{"compound": "reaction NiO(dmap)* → NiO* + dmap* on Ni(111)", "system": "dmap: 1-dimethylamino-2-propoxide", "method": "rev-vdW-DF2", "remark": "this method puts whole depositions too far uphill", "ΔE_rxn (species adsorbed separately) [eV]": 0.64}
{"compound": "non-crystalline SiO2 with 4.1 surface OH groups per square nanometer", "system": "reaction OH* + triazole → C2H2N3* + H2O (triazole = 1,2,4-triazole), A = 1.45 nm² per cell", "method": "ωB97M-V//r²SCAN+rVV10 with a CCSD(T) cluster correction", "remark": "not checked against measurements; one patch of a glass that a learned potential made; the slab has a lower form", "E(adsorbed products) − E(separated reactants) [eV]": -0.24, "reaction energy from the separated reactants to the separated products [eV]": 0.42, "E_des of the gaseous product [eV]": 0.66}